[DFT (r2SCAN)] MgAlO(PO4) [P2_1/c, monoclinic], at T = 300 K: lattice thermal conductivity along the a axis within a single 100 nm grain = 5.2 W/(m K), single-grain lattice thermal conductivity κl (b axis, 100 nm grain) = 5.5 W/(m K), κL ∥ c (within one 100 nm grain) = 6.6 W/(m K)
[DFT (r2SCAN)] trippkeite (CuAs2O4), at T = 300 K: lattice thermal conductivity along the a axis within a single 100 nm grain = 0.68 W/(m K), single-grain lattice thermal conductivity κl (b axis, 100 nm grain) = 0.68 W/(m K), κL ∥ c (within one 100 nm grain) = 4.5 W/(m K)
[r²SCAN+U] NbVO4 [P2/c, monoclinic], at T = 300 K: lattice thermal conductivity along the a axis within a single 100 nm grain = 7.0 W/(m K), single-grain lattice thermal conductivity κl (b axis, 100 nm grain) = 5.5 W/(m K), κL ∥ c (within one 100 nm grain) = 9.3 W/(m K)
[r²SCAN+rVV10] AgCuCdSiTe4 [I-4, tetragonal], at T = 300 K: lattice thermal conductivity along the a axis within a single 100 nm grain = 1.2 W/(m K), single-grain lattice thermal conductivity κl (b axis, 100 nm grain) = 1.2 W/(m K), κL ∥ c (within one 100 nm grain) = 0.83 W/(m K)
[DFT (r2SCAN)] MnCr2Se3S [Cm, monoclinic], at T = 600 K: lattice thermal conductivity along the a axis within a single 100 nm grain = 1.2 W/(m K), single-grain lattice thermal conductivity κl (b axis, 100 nm grain) = 2.6 W/(m K), κL ∥ c (within one 100 nm grain) = 1.6 W/(m K)
[r²SCAN+rVV10] ZnAl4S7 [Pmn2_1, orthorhombic], at T = 300 K: lattice thermal conductivity along the a axis within a single 100 nm grain = 1.6 W/(m K), single-grain lattice thermal conductivity κl (b axis, 100 nm grain) = 1.9 W/(m K), κL ∥ c (within one 100 nm grain) = 2.8 W/(m K)
[r²SCAN+rVV10] P2S7 [P-1, triclinic], at T = 300 K: lattice thermal conductivity along the a axis within a single 100 nm grain = 0.91 W/(m K), single-grain lattice thermal conductivity κl (b axis, 100 nm grain) = 1.1 W/(m K), κL ∥ c (within one 100 nm grain) = 1.3 W/(m K)
[DFT (r2SCAN)] CaTm2S4 [Pnma, orthorhombic], at T = 300 K: lattice thermal conductivity along the a axis within a single 100 nm grain = 1.6 W/(m K), single-grain lattice thermal conductivity κl (b axis, 100 nm grain) = 4.0 W/(m K), κL ∥ c (within one 100 nm grain) = 1.4 W/(m K)
[DFT (r2SCAN)] Ti2Ni2GaBi [I-42d, tetragonal], at T = 300 K: lattice thermal conductivity along the a axis within a single 100 nm grain = 4.8 W/(m K), single-grain lattice thermal conductivity κl (b axis, 100 nm grain) = 4.8 W/(m K), κL ∥ c (within one 100 nm grain) = 3.9 W/(m K)
[r²SCAN+rVV10] BaSrS2 [P4/nmm], at 600 K: lattice thermal conductivity along the a axis within a single 100 nm grain = 1.9 W/(m K), single-grain lattice thermal conductivity κl (b axis, 100 nm grain) = 1.9 W/(m K), κL ∥ c (within one 100 nm grain) = 1.3 W/(m K)
[DFT (r2SCAN)] YWN3 [Pm, monoclinic], at T = 600 K: lattice thermal conductivity along the a axis within a single 100 nm grain = 5.4 W/(m K), single-grain lattice thermal conductivity κl (b axis, 100 nm grain) = 7.6 W/(m K), κL ∥ c (within one 100 nm grain) = 4.6 W/(m K)
[r²SCAN+U] Ba3Ta2VO9 [P-3m1, trigonal], at T = 300 K: lattice thermal conductivity along the a axis within a single 100 nm grain = 5.1 W/(m K), single-grain lattice thermal conductivity κl (b axis, 100 nm grain) = 5.1 W/(m K), κL ∥ c (within one 100 nm grain) = 4.2 W/(m K)
[DFT (r2SCAN)] SrAl4O7 [Pmn2_1, orthorhombic], at T = 300 K: lattice thermal conductivity along the a axis within a single 100 nm grain = 1.2 W/(m K), single-grain lattice thermal conductivity κl (b axis, 100 nm grain) = 2.1 W/(m K), κL ∥ c (within one 100 nm grain) = 2.5 W/(m K)
[DFT (r2SCAN)] SrLa2ZrO6 [R3, rhombohedral], at T = 600 K: lattice thermal conductivity along the a axis within a single 100 nm grain = 2.1 W/(m K), single-grain lattice thermal conductivity κl (b axis, 100 nm grain) = 2.1 W/(m K), κL ∥ c (within one 100 nm grain) = 1.5 W/(m K)
[r²SCAN+rVV10] CdI2-type SiS2 [P-3m1], at 300 K: lattice thermal conductivity along the a axis within a single 100 nm grain = 24 W/(m K), single-grain lattice thermal conductivity κl (b axis, 100 nm grain) = 24 W/(m K), κL ∥ c (within one 100 nm grain) = 1.2 W/(m K)
[DFT (r2SCAN)] AgAu2O4 [I4_1/a, tetragonal], at T = 300 K: lattice thermal conductivity along the a axis within a single 100 nm grain = 8.4 W/(m K), single-grain lattice thermal conductivity κl (b axis, 100 nm grain) = 8.4 W/(m K), κL ∥ c (within one 100 nm grain) = 8.2 W/(m K)
[DFT (r2SCAN)] Cu4MnSi2S7 [C2], at 600 K: lattice thermal conductivity along the a axis within a single 100 nm grain = 1.4 W/(m K), single-grain lattice thermal conductivity κl (b axis, 100 nm grain) = 1.2 W/(m K), κL ∥ c (within one 100 nm grain) = 1.3 W/(m K)
[r²SCAN+U] MnP2O6 [C2/c, monoclinic], at T = 600 K: lattice thermal conductivity along the a axis within a single 100 nm grain = 1.4 W/(m K), single-grain lattice thermal conductivity κl (b axis, 100 nm grain) = 1.3 W/(m K), κL ∥ c (within one 100 nm grain) = 4.1 W/(m K)
[DFT (r2SCAN)] low-temperature monoclinic BaBiO3 [P21/c], at 300 K: lattice thermal conductivity along the a axis within a single 100 nm grain = 1.3 W/(m K), single-grain lattice thermal conductivity κl (b axis, 100 nm grain) = 1.2 W/(m K), κL ∥ c (within one 100 nm grain) = 1.1 W/(m K)
[r²SCAN+rVV10] Na2ZnBr4 [Pnma], at 300 K: lattice thermal conductivity along the a axis within a single 100 nm grain = 0.47 W/(m K), single-grain lattice thermal conductivity κl (b axis, 100 nm grain) = 0.60 W/(m K), κL ∥ c (within one 100 nm grain) = 0.83 W/(m K)
[r²SCAN+U] BiNiO3 [P-1], at 300 K: lattice thermal conductivity along the a axis within a single 100 nm grain = 2.4 W/(m K), single-grain lattice thermal conductivity κl (b axis, 100 nm grain) = 2.2 W/(m K), κL ∥ c (within one 100 nm grain) = 2.1 W/(m K)
[DFT (r2SCAN)] CuTi2O2(PO4)2 [P2_1/c, monoclinic], at T = 300 K: lattice thermal conductivity along the a axis within a single 100 nm grain = 2.9 W/(m K), single-grain lattice thermal conductivity κl (b axis, 100 nm grain) = 3.3 W/(m K), κL ∥ c (within one 100 nm grain) = 2.6 W/(m K)
[r²SCAN+U] SnGeVO6 [P4_2nm, tetragonal], at T = 600 K: lattice thermal conductivity along the a axis within a single 100 nm grain = 5.5 W/(m K), single-grain lattice thermal conductivity κl (b axis, 100 nm grain) = 5.5 W/(m K), κL ∥ c (within one 100 nm grain) = 6.0 W/(m K)
[r²SCAN+U] MgMn2SnO6 [R3, rhombohedral], at T = 600 K: lattice thermal conductivity along the a axis within a single 100 nm grain = 3.1 W/(m K), single-grain lattice thermal conductivity κl (b axis, 100 nm grain) = 3.1 W/(m K), κL ∥ c (within one 100 nm grain) = 2.3 W/(m K)
[r²SCAN+U+rVV10] Cs4Mn3Cl10 [I4/mmm, tetragonal], at T = 300 K: lattice thermal conductivity along the a axis within a single 100 nm grain = 1.1 W/(m K), single-grain lattice thermal conductivity κl (b axis, 100 nm grain) = 1.1 W/(m K), κL ∥ c (within one 100 nm grain) = 0.42 W/(m K)
[DFT (r2SCAN)] alpha-KErW2O8, at T = 600 K: lattice thermal conductivity along the a axis within a single 100 nm grain = 1.4 W/(m K), single-grain lattice thermal conductivity κl (b axis, 100 nm grain) = 1.1 W/(m K), κL ∥ c (within one 100 nm grain) = 1.9 W/(m K)
[r²SCAN+U] Sr2Mn3(HPO4)2(PO4)2 [P2_1/c, monoclinic], at T = 300 K: lattice thermal conductivity along the a axis within a single 100 nm grain = 1.0 W/(m K), single-grain lattice thermal conductivity κl (b axis, 100 nm grain) = 0.87 W/(m K), κL ∥ c (within one 100 nm grain) = 1.3 W/(m K)
[r²SCAN+U] LaNiO2(O2) [P-1, triclinic], at T = 600 K: lattice thermal conductivity along the a axis within a single 100 nm grain = 3.0 W/(m K), single-grain lattice thermal conductivity κl (b axis, 100 nm grain) = 2.9 W/(m K), κL ∥ c (within one 100 nm grain) = 2.3 W/(m K)
[r²SCAN+U] Ag2MgMnO4 [P2/m, monoclinic], at T = 600 K: lattice thermal conductivity along the a axis within a single 100 nm grain = 6.1 W/(m K), single-grain lattice thermal conductivity κl (b axis, 100 nm grain) = 11 W/(m K), κL ∥ c (within one 100 nm grain) = 7.2 W/(m K)
[DFT (r2SCAN)] P2Te2O9 [Cc, monoclinic], at T = 600 K: lattice thermal conductivity along the a axis within a single 100 nm grain = 1.6 W/(m K), single-grain lattice thermal conductivity κl (b axis, 100 nm grain) = 1.1 W/(m K), κL ∥ c (within one 100 nm grain) = 1.1 W/(m K)
[r²SCAN+U] brownmillerite-type Ca2Fe2O5, at T = 300 K: lattice thermal conductivity along the a axis within a single 100 nm grain = 2.6 W/(m K), single-grain lattice thermal conductivity κl (b axis, 100 nm grain) = 2.8 W/(m K), κL ∥ c (within one 100 nm grain) = 2.9 W/(m K)
[DFT (r2SCAN)] TmPS [Pnma, orthorhombic], at T = 300 K: lattice thermal conductivity along the a axis within a single 100 nm grain = 5.7 W/(m K), single-grain lattice thermal conductivity κl (b axis, 100 nm grain) = 6.1 W/(m K), κL ∥ c (within one 100 nm grain) = 1.8 W/(m K)